First-principles data

With r²SCAN, we obtain for an O atom (bonded to 3 In; 2.76 Å from the defect) at an O vacancy holding one H (charge -1; as H on metal; the missing O was bonded to 2 In and 2 Zn; nearest metals Zn at 1.8 Å, In at 2.1 Å, Zn at 2.1 Å, In at 2.4 Å and Ga at 3.3 Å) in amorphous InGaZnO4 (cooled at 270 K/ps) (remark: not checked against measurements; a learned potential made the glass; it may ionize in a larger cell; metals trap two of the electrons, and in HSE06 such forms are almost never as stable as charge +1; without the cell's charged background, about 0.2 eV higher per unit of positive charge; with the core hole its sign may differ) an initial-state O 1s core-level binding energy shift relative to the O average in the defect-free film of -0.43 eV and a ΔEB(O 1s, initial state) with respect to the same site in the defect-free cell of 0.17 eV. Calculations on an O atom (bonded to 1 In, 1 Ga and 2 Zn; 2.59 Å from the defect) at an O vacancy holding one H (charge +1; as H on metal; the missing O was bonded to 1 In and 2 Ga; nearest metals Ga at 1.9 Å, Ga at 1.9 Å, In at 2.7 Å, Zn at 3.4 Å and In at 3.5 Å) in amorphous In-Ga-Zn oxide (In:Ga:Zn = 1:3:2) with r²SCAN (remark: not checked against measurements; a learned potential made the glass; without the cell's charged background, about 0.2 eV higher per unit of positive charge; with the core hole its sign may differ) yield an initial-state O 1s core-level binding energy shift relative to the O average in the defect-free film of 0.85 eV and a ΔEB(O 1s, initial state) with respect to the same site in the defect-free cell of 0.29 eV. With r²SCAN, we obtain for an O atom (bonded to 2 In and 1 Zn; to 3 In without the defect; 3.84 Å from the defect) at interstitial H (charge +1; as a hydroxyl; nearest metals Zn at 2.3 Å, Zn at 2.4 Å, In at 2.6 Å, In at 2.6 Å and In at 2.8 Å) in amorphous mixed oxide of indium, gallium and zinc in the atomic proportions 3:1:2 (remark: not checked against measurements; a learned potential made the glass; without the cell's charged background, about 0.2 eV higher per unit of positive charge; with the core hole its sign may differ) an initial-state O 1s core-level binding energy shift relative to the O average in the defect-free film of -0.35 eV and a ΔEB(O 1s, initial state) with respect to the same site in the defect-free cell of 0.13 eV. Calculations on an O atom (bonded to 2 In and 1 Ga; 2.91 Å from the defect) at an O vacancy holding two H (charge 0; as two H on metals; the missing O was bonded to 1 In and 2 Ga; nearest metals Ga at 1.9 Å, Ga at 2.0 Å, In at 2.3 Å, In at 3.2 Å and Ga at 3.2 Å) in In-Ga-O in the amorphous phase (In:Ga at. ratio 3:1) with r²SCAN (remark: not checked against measurements; a learned potential made the glass; with the core hole its sign may differ) yield an initial-state O 1s core-level binding energy shift relative to the O average in the defect-free film of 0.36 eV and a ΔEB(O 1s, initial state) with respect to the same site in the defect-free cell of 0.27 eV. Calculations on an O atom (bonded to 2 In and 1 Zn; 2.97 Å from the defect) at an O vacancy holding one H (charge +1; as H on metal; the missing O was bonded to 2 In and 2 Zn; nearest metals Zn at 1.8 Å, In at 2.1 Å, In at 2.3 Å, Zn at 2.5 Å and In at 3.1 Å) in amorphous mixed oxide of indium, gallium and zinc in the atomic proportions 1:1:2 with r²SCAN (remark: not checked against measurements; a learned potential made the glass; without the cell's charged background, about 0.2 eV higher per unit of positive charge; with the core hole its sign may differ) yield an initial-state O 1s core-level binding energy shift relative to the O average in the defect-free film of -0.03 eV and a ΔEB(O 1s, initial state) with respect to the same site in the defect-free cell of 0.13 eV. With r²SCAN, we obtain for an O atom (bonded to 2 In and 1 Ga; 3.47 Å from the defect) at interstitial H (charge -1; as H on metal; nearest metals In at 1.7 Å, In at 3.1 Å, In at 3.2 Å, Ga at 3.4 Å and Ga at 3.5 Å) in amorphous mixed oxide of indium, gallium and zinc in the atomic proportions 2:2:1 (remark: not checked against measurements; a learned potential made the glass; usually not the lowest form at this charge; includes a lasting rearrangement of the glass; without the cell's charged background, about 0.2 eV higher per unit of positive charge; with the core hole its sign may differ) an initial-state O 1s core-level binding energy shift relative to the O average in the defect-free film of -0.30 eV and a ΔEB(O 1s, initial state) with respect to the same site in the defect-free cell of -0.13 eV. With r²SCAN, we obtain for an O atom (bonded to 3 In and 1 Zn; 3.67 Å from the defect) at an O vacancy (charge +2; the missing O was bonded to 1 In, 1 Ga and 1 Zn; nearest metals Zn at 2.0 Å, Ga at 2.5 Å, In at 2.5 Å, Zn at 3.2 Å and Ga at 3.6 Å) in amorphous mixed oxide of indium, gallium and zinc in the atomic proportions 4:2:3 (remark: not checked against measurements; a learned potential made the glass; without the cell's charged background, about 0.2 eV higher per unit of positive charge; with the core hole its sign may differ) an initial-state O 1s core-level binding energy shift relative to the O average in the defect-free film of -0.03 eV and a ΔEB(O 1s, initial state) with respect to the same site in the defect-free cell of 0.46 eV. With r²SCAN, we obtain for an O atom (bonded to 3 Ga; 3.09 Å from the defect) at interstitial H (charge +1; as a hydroxyl; nearest metals Ga at 2.4 Å, Ga at 2.5 Å, Ga at 2.8 Å, Ga at 3.3 Å and Ga at 3.3 Å) in am-Ga2O3 (remark: not checked against measurements; a learned potential made the glass; includes a lasting rearrangement of the glass; without the cell's charged background, about 0.2 eV higher per unit of positive charge; with the core hole its sign may differ) an initial-state O 1s core-level binding energy shift relative to the O average in the defect-free film of 0.18 eV and a ΔEB(O 1s, initial state) with respect to the same site in the defect-free cell of -0.28 eV.